Calculated properties

1. bare p(2×2) buckled-dimer (100) surface of germanium modified by adding 12.5 chlorine atoms per square nanometer, recoil ejection of GeCl2 from the surface, whole GeCl<sub>2</sub> group kicked along the outward surface normal, 2 Ge–Ge bonds to the surface, group's Ge atom 1.46 Å below the topmost atom, 1.28 nm² cell, 0 K: r²SCAN+rVV10 on r²SCAN geometries (remark: the same calculation in r2SCAN missed its lab check on differences between elements' cohesive energies) frozen-atom removal energy (to take neutral GeCl2 far away with every atom frozen) 2.62 eV
2. bare p(2×2) buckled-dimer (100) surface of silicon modified by adding 10.2 hydrogen atoms per square nanometer, recoil ejection of H from the surface, PKA: outermost H with 1 H–Si bond to the surface, direction: outward normal, cell: 1.18 nm², temperature: 0 K: RPBE on r²SCAN geometries (remark: the same calculation in r2SCAN missed its lab check on differences between elements' cohesive energies) frozen-atom removal energy (to take neutral H far away with every atom frozen) 3.34 eV
3. clean Mo(100) surface after addition of 2.5 N/nm², recoil ejection of Mo from the surface, kick along the outward normal to Mo, 9 Mo-Mo and 2 Mo-N bonds to the surface, 0.47 Å below the highest atom, 0.79 nm² cell at 0 K: r²SCAN+rVV10 on r²SCAN geometries (remark: the same calculation in r2SCAN missed its lab check on differences between elements' cohesive energies; r2SCAN probably overstates the slab's magnetism) frozen-atom removal energy (to take neutral Mo far away with every atom frozen) 7.23 eV
4. MgO(100) with 2 Cl substituted for each O at 0.7 per nm², from the bare surface, recoil ejection of MgCl from the surface, collective kick of the MgCl unit (shared ligands in) along the surface normal, outward, 4 Mg–O and 3 Cl–Mg bonds to the surface, Mg at −2.45 Å relative to the highest atom, 1.41 nm² cell, 0 K: HSE06 on r²SCAN geometries (remark: not checked against measurements) frozen-atom removal energy (to take neutral MgCl far away with every atom frozen) 10.64 eV
5. initially bare Al(111), then modified (added H: 10.9 per nm²), recoil ejection of AlH from the surface, kick along the outward normal to the group AlH as a whole, which has 3 Al-Al and 3 Al-H bonds to the surface and whose Al lies 1.58 Å below the highest atom, 0.83 nm² cell at 0 K: PBEsol on r²SCAN geometries (remark: the same calculation in r2SCAN missed its lab check on differences between elements' cohesive energies) frozen-atom removal energy (to take neutral AlH far away with every atom frozen) 4.52 eV
6. AlN(10-10) slab whose top Al atoms each carry one OH and whose top N atoms each carry one H, recoil ejection of Al from the surface, primary knock-on atom Al, 3.09 Å deeper than the outermost atom, 4 Al–N bonds to the slab, directed along the normal toward vacuum, 0.93 nm² cell, 0 K: PBEsol on r²SCAN geometries (remark: not checked against measurements) frozen-atom removal energy (to take neutral Al far away with every atom frozen) 14.10 eV
7. β-phase Si<sub>3</sub>N<sub>4</sub>(0001) with Si–H at 6.0 per nm² and NH at 6.0 per nm², recoil ejection of SiH from the surface, 1.50 nm² cell, 0 K, initial velocity along the outward normal given to the whole SiH unit, which is anchored by 3 Si-N bonds and whose Si sits 1.16 Å below the top atom: r²SCAN+rVV10 on r²SCAN geometries (remark: not checked against measurements) frozen-atom removal energy (to take neutral SiH far away with every atom frozen) 13.46 eV
8. initially bare amorphous HfO2, then modified (O replaced by 2 Br: 0.8 per nm²), recoil ejection of HfBr from the surface, kick along the outward normal to the group HfBr as a whole with ligands that it shared with its neighbours, which has 5 Hf-O and 1 Br-Hf bonds to the surface and whose Hf lies 1.65 Å below the highest atom, 1.19 nm² cell at 0 K: r²SCAN+rVV10 on r²SCAN geometries (remark: not checked against measurements; a learned potential made the glass) frozen-atom removal energy (to take neutral HfBr far away with every atom frozen) 20.91 eV